First-principles data

rVV10 predicts that a neutral tellurium self-interstitial (Te(i)) in ReMo3S6Te2 (Pmm2) (relative to the pure elements, supercell of 24 atoms) has an E_form of 3.17 eV.
PBEsol+DMFT gives a scandium substitutional on cobalt (ScCo) in B2 GaCo (site fraction 1/16) a largest paramagnetic-state d-shell local moment at long times of 0.305 Bohr magnetons and a largest unscreened (instantaneous) d-shell local moment of 1.388 Bohr magnetons.
DFT-PBEsol gives the (001) surface of K2TiBr4I2 (C2/m) (6.2 Å film) an ionization potential of 5.95 eV.
DFT-r2SCAN gives Sb substituting for Mo in Na2CrMoO4 (P2/m) (1 in 4) (remark: doubtful: two programs disagree under PBEsol) a DOS near EF (about ±0.4 eV) of 0.010 states/eV per atom and a net spin magnetization integrated over the cell of 15 Bohr magnetons.
M06 predicts that ordered In0.25Ga0.75Sb (Pm) has a calculated largest spacing between adjacent energy levels near the Fermi level of 0.869 eV and a calculated gap between the highest occupied and lowest unoccupied levels of 0.869 eV. When In0.25Ga0.75Sb (alloy, F-43m) is measured, the band gap is 0.5 eV (polycrystal, 300 K, electrical and optical).
r²SCAN+rVV10 gives NiY5Se4 (I4/m) an E_f of -1.75 eV per atom.
r²SCAN+D3(BJ) predicts that a bismuth substitutional on tellurium (BiTe) (site 2 of 4) in Zn6CdSe3Te4 (Cm) (site fraction 1/12) (remark: doubtful: the moment doesn't fit the electron count, so bands are partly filled on this k-mesh) has a net spin magnetization integrated over the cell of 0.556 Bohr magnetons and a max. atomic spin moment ms of 0.118 Bohr magnetons.
DFT-PBEsol predicts that a gallium substitutional on nickel (GaNi) (next to 8 Al, 5 Ni and 1 Ru) in Al6Ni3Co2Ru (Pmm2) (site fraction 1/6) has a DOS near EF (about ±0.4 eV) of 0.445 states/eV per atom, a spin polarization near EF of -2.06 %, a net spin magnetization integrated over the cell of 1.304 Bohr magnetons and a max. atomic spin moment ms of 0.432 Bohr magnetons.
MS0 predicts that Ga4In6As5P3Sb2 (Cm) (remark: doubtful: it includes the strain energy of another functional's geometry) has an E_f of -0.20 eV per atom.
DFT-PBEsol predicts that a (110)-oriented surface of MnCs2Cl6 (Fm-3m) (14.3 Å thin film) has a magnetization M of 0.33 μ_B/atom.
r²SCAN+D4 predicts that a lanthanum substitutional on barium (LaBa) in Au2SrBa4O8 (I4/mmm) (site fraction 1/12) (remark: doubtful: the moment doesn't fit the electron count, so bands are partly filled on this k-mesh) has a net spin magnetization integrated over the cell of 0.556 Bohr magnetons and a max. atomic spin moment ms of 0.123 Bohr magnetons.
HSE06+D3(BJ) predicts that a tin substitutional on bismuth (SnBi) (site 4 of 5) in Bi5SbTe9 (P3m1) (site fraction 1/15) (remark: doubtful: it includes the strain energy of another functional's geometry) has a substitutional energy of 0.28 eV.
DFT-r2SCAN gives a neutral iron-on-manganese antisite defect (FeMn) in Fe4MnSc (F-43m) (simulation box of 24 atoms) a DOS near EF (about ±0.4 eV) of 1.083 states/eV per atom, a spin polarization near EF of -59.36 %, a net spin magnetization integrated over the cell of 50.83 Bohr magnetons and a max. atomic spin moment ms of 3.852 Bohr magnetons.
MS-B86bl gives a (11-20)-oriented surface of Al3Cu2 (P-3m1) (8.2 Å thin film) (remark: doubtful: it includes the strain energy of another functional's geometry) a surface energy γ of 1.03 J m⁻².
DFT-r2SCAN predicts that InAgMgSe3 (Cm) has an average volume per atom of 27.5 Å3/atom.
DFT-r2SCAN gives NiCo5Mn2 (Cmmm) a DOS near EF (about ±0.4 eV) of 0.935 states/eV per atom, a spin polarization near EF of -26.20 % and a max. atomic spin moment ms of 3.118 Bohr magnetons.
MACE-MPA-0 (machine-learned potential) predicts that a (100)-oriented surface of Cu2SiSSe2 (Cmc21) (17.0 Å thin film) has a surface energy γ of 0.14 J m⁻².
r²SCAN+SOC predicts that a (100)-oriented surface of Pd8Mg (I4/mmm) (8.3 Å thin film) (remark: doubtful: it includes the strain energy of another functional's geometry) has a surface energy γ of 1.83 J m⁻².
SOGGA predicts that an arsenic substitutional on oxygen (AsO) in tetragonal spinel nickel rhodite (site fraction 1/16) has a DOS near EF (about ±0.4 eV) of 0.650 states/eV per atom, a spin polarization near EF of -38.86 %, a net spin magnetization integrated over the cell of 6.806 Bohr magnetons and a max. atomic spin moment ms of 1.329 Bohr magnetons.
DFT (LDA) predicts that a neutral aluminum-on-iridium antisite defect (AlIr) in Al4Cu2AgIr (P3m1) (relative to the pure elements, supercell of 32 atoms) (remark: doubtful: it includes the strain energy of another functional's geometry) has an E_form of 3.11 eV.
rigid-ion Morse (force field) gives SnTiZr2O8 (C222) a compression modulus of 188 GPa.
DFT-HSE06 gives an arsenic substitutional on germanium (AsGe) in Nb2TaGe2 (P4/mbm) (site fraction 1/12) a DOS near EF (about ±0.4 eV) of 0.438 states/eV per atom.
r²SCAN+SOC gives a silicon substitutional on aluminum (SiAl) (site 1 of 4) in Al4Ga4N7P (Pm) (site fraction 1/8) (remark: doubtful: it includes the strain energy of another functional's geometry) a substitutional energy of 2.12 eV.
r²SCAN+SOC predicts that BaSn2Ge (I-42m) (remark: doubtful: it includes the strain energy of another functional's geometry) has an E_f of -0.40 eV per atom.